We ran ωB97M-V//ωB97X-D3(BJ) on the precursor complex for gas-phase conversion of HfI4 and Si(CH3)(OSiH3)3 into Hf(CH3)I3 and SiI(OSiH3)3 (singlet; second reactant: a molecular model of a methyl; surface modeled: a low-k organosilicate) (remark: not checked against measurements) and found that its enthalpy change from the free reactants at 298 K is -39.0 kJ mol⁻¹. When the reactant complex of the gas-phase insertion MoH2Cp2 + SiCl2 → MoH(SiHCl2)Cp2 (calculated as a singlet) is calculated with PBE0-D3(BJ)//ωB97X-D3(BJ) (remark: not checked against measurements), the enthalpy change from the free reactants at 298 K is -80.3 kJ mol⁻¹. We ran PW6B95-D3(BJ)//ωB97X-D3(BJ) on the reactant complex (RC) for the abstraction MoO2Br2(g) + CH3(g) → MoO2Br(g) + CH3Br(g) (spin doublet) (remark: not checked against measurements) and found that its enthalpy change from the free reactants at 298 K is -9.7 kJ mol⁻¹. When the product complex (PC) for the ligand exchange AlH(CH3)2(g) + SiH2Cl2(g) → AlH(CH3)Cl(g) + SiH2ClCH3(g) (calculated as a singlet) is calculated with r2SCAN-D4//ωB97X-D3(BJ) (remark: not checked against measurements), the enthalpy change from the free reactants at 298 K is -124.7 kJ mol⁻¹. We ran PBE0-D3(BJ)//ωB97X-D3(BJ) on the precursor complex for the gas-phase GaF3 + SiF2 → Ga(SiF3)F2 insertion (calculated as a singlet) (remark: not checked against measurements) and found that its enthalpy change from the free reactants at 298 K is -95.9 kJ mol⁻¹. We ran r2SCAN-D4//ωB97X-D3(BJ) on the WO2Cl2···N2H4 reactant complex on the gas-phase addition pathway to WO(NH2NH)(OH)Cl2 (calculated as a singlet) (remark: not checked against measurements) and found that its enthalpy change from the free reactants at 298 K is -100.8 kJ mol⁻¹. We ran r2SCAN-D4//ωB97X-D3(BJ) on the product complex of the gas-phase protolysis MoOF4 + HCl → MoOClF3 + HF (singlet) (remark: not checked against measurements) and found that its enthalpy change from the free reactants at 298 K is -9.8 kJ mol⁻¹. When an intermediate minimum on the potential energy surface for the gas-phase ligand exchange TaF5 + TiCl4 → TaClF4 + TiCl3F (singlet state, old and new bonds both present) is calculated with ωB97M-V//ωB97X-D3(BJ) (remark: not checked against measurements), the enthalpy change from the free reactants at 298 K is -53.0 kJ mol⁻¹.